Computed values

At the LDA level, a 2D sheet of Tl$_2$O (thallium(I) oxide) in R$\bar{3}$m (4 monolayers) shows an ionisation energy of 4.99 eV.